compound  theory  remark  result
amorphous Ge₃₁Te₅₀Se₁₉  r²SCAN+rVV10  a learned potential made the glass  harmonic c_V at 100 K 0.187 kJ/(kg K); harmonic c_V at 150 K 0.214 kJ/(kg K); harmonic c_V at 200 K 0.227 kJ/(kg K); harmonic c_V at 250 K 0.233 kJ/(kg K); harmonic c_V at 300 K 0.237 kJ/(kg K); harmonic c_V at 400 K 0.241 kJ/(kg K)
amorphous (SiO₂)₀.₃₄₅(Ga₂O₃)₀.₁₄₉(ZnO)₀.₂₈₇(WO₃)₀.₂₁₈  r²SCAN+rVV10  a learned potential made the glass  harmonic c_V at 100 K 0.201 kJ/(kg K); harmonic c_V at 150 K 0.290 kJ/(kg K); harmonic c_V at 200 K 0.359 kJ/(kg K); harmonic c_V at 250 K 0.414 kJ/(kg K); harmonic c_V at 300 K 0.457 kJ/(kg K); harmonic c_V at 400 K 0.518 kJ/(kg K)
amorphous Ge₅Sb₃₂Se₆₃  r²SCAN+rVV10  a learned potential made the glass  harmonic c_V at 100 K 0.203 kJ/(kg K); harmonic c_V at 150 K 0.234 kJ/(kg K); harmonic c_V at 200 K 0.248 kJ/(kg K); harmonic c_V at 250 K 0.256 kJ/(kg K); harmonic c_V at 300 K 0.260 kJ/(kg K); harmonic c_V at 400 K 0.264 kJ/(kg K)
amorphous As5Se67Te28  r²SCAN+rVV10  a learned potential made the glass  harmonic c_V at 500 K 0.266 kJ/(kg K); harmonic c_V at 600 K 0.267 kJ/(kg K)
amorphous Ge₂₇Te₃₆Se₂₇S₁₀  r²SCAN+rVV10  a learned potential made the glass  harmonic c_V at 500 K 0.271 kJ/(kg K); harmonic c_V at 600 K 0.273 kJ/(kg K)
amorphous (In₂O₃)₀.₂₉(ZnO)₀.₄₁₃(GeO₂)₀.₂₉₇  r²SCAN+rVV10  a learned potential made the glass  harmonic c_V at 500 K 0.489 kJ/(kg K); harmonic c_V at 600 K 0.504 kJ/(kg K)
amorphous Ti63Hf37 oxide  r²SCAN+rVV10  a learned potential made the glass  harmonic c_V at 100 K 0.162 kJ/(kg K); harmonic c_V at 150 K 0.255 kJ/(kg K); harmonic c_V at 200 K 0.330 kJ/(kg K); harmonic c_V at 250 K 0.387 kJ/(kg K); harmonic c_V at 300 K 0.429 kJ/(kg K); harmonic c_V at 400 K 0.483 kJ/(kg K)
amorphous (Al₂O₃)₀.₅₃₈(SiO₂)₀.₃₃₈(TiO₂)₀.₁₂₃  r²SCAN+rVV10  a learned potential made the glass  harmonic c_V at 100 K 0.231 kJ/(kg K); harmonic c_V at 150 K 0.397 kJ/(kg K); harmonic c_V at 200 K 0.543 kJ/(kg K); harmonic c_V at 250 K 0.663 kJ/(kg K); harmonic c_V at 300 K 0.760 kJ/(kg K); harmonic c_V at 400 K 0.897 kJ/(kg K)
amorphous (ZrO₂)₀.₈₇₆(Ta₂O₅)₀.₁₂₄  r²SCAN+rVV10  a learned potential made the glass  harmonic c_V at 100 K 0.160 kJ/(kg K); harmonic c_V at 150 K 0.248 kJ/(kg K); harmonic c_V at 200 K 0.317 kJ/(kg K); harmonic c_V at 250 K 0.368 kJ/(kg K); harmonic c_V at 300 K 0.405 kJ/(kg K); harmonic c_V at 400 K 0.452 kJ/(kg K)
amorphous (SiO₂)₀.₇₂₆(B₂O₃)₀.₁₅₃(Al₂O₃)₀.₁₂₁  r²SCAN+rVV10  a learned potential made the glass; the cells have voids  harmonic c_V at 500 K 1.02 kJ/(kg K); harmonic c_V at 600 K 1.10 kJ/(kg K)
amorphous As45Se55  r²SCAN+rVV10  a learned potential made the glass  harmonic c_V at 500 K 0.317 kJ/(kg K); harmonic c_V at 600 K 0.319 kJ/(kg K)
Si38Al2.9O16.5N42.6 glass  r²SCAN+rVV10  a learned potential made the glass  harmonic c_V at 500 K 0.961 kJ/(kg K); harmonic c_V at 600 K 1.03 kJ/(kg K)